First-principles data

formula & symmetry & system & theory & remark & isotropic ¹⁷⁷Hf hyperfine coupling a [MHz] & axial ¹⁷⁷Hf hyperfine coupling b (A∥ = a + 2b) [MHz] \\
\hline
monoclinic HfO2 & P21/c & La on Hf's site next to Nb on Hf's site, charge -1, spin 1/2, about C1 symmetry, nucleus: Hf with 7 O at 2.04 to 2.25 Å, 3.51 Å from the atom with the most spin & DD-PBE0 on HSE06 geometries & hardly checked against measurements for such a metal; the isotropic part lacks core polarization & 6.39 & 0.26 \\